Simulation summary

Q: What does r²SCAN give for an In atom (bonded to 5 O; 3.57 Å from the defect) at interstitial H (charge +1; as a hydroxyl; nearest metals Zn at 2.6 Å, In at 2.6 Å, In at 2.7 Å, Ga at 3.4 Å and Ga at 3.4 Å) in a-InGaZnO₄ cooled at a rate of 270 × 10¹² K/s (remark: such values missed their lab check, which had only other elements; a learned potential made the glass; the sign means little, as η is near 1)?
A: The QCC C_Q for In-115 is 207 MHz and the electric field gradient asymmetry parameter is 0.91.